Computed values

HSE06 run on wurtzite GaN (P63mc), F on N's site next to a vacancy of Ga, charge +2, spin 3/2, about Cs symmetry, nucleus: N with 3 Ga at 1.93 to 1.94 Å, with the most spin, mean of 3 alike (remark: a state with opposed spins is lower; the ground state is unsure) finished: isotropic ¹⁴N hyperfine coupling a = 11.1 MHz, axial ¹⁴N hyperfine coupling b (A∥ = a + 2b) = 13.1 MHz, quadrupole coupling eQVzz/h of ¹⁴N = 4.53 MHz, field-gradient asymmetry η = 0.03, net spin on the atom (in its Voronoi cell) = 0.879 electrons, net s spin on the atom (in its PAW sphere) = 0.023 electrons
PBEsol on HSE06 geometries run on β-Si3N4 (P63/m), Sb on N's site, charge -1, spin 1/2, on the N site with 3 Si at a mean 1.74 Å, about Cs symmetry, nucleus: N with 3 Si at 1.71 to 1.73 Å, 4.51 Å from the atom with the most spin, mean of 2 alike (remark: this charge is never the stable one) finished: isotropic ¹⁴N hyperfine coupling a = 5.71 MHz, axial ¹⁴N hyperfine coupling b (A∥ = a + 2b) = 0.31 MHz, quadrupole coupling eQVzz/h of ¹⁴N = -1.94 MHz, net spin on the atom (in its Voronoi cell) = 0.009 electrons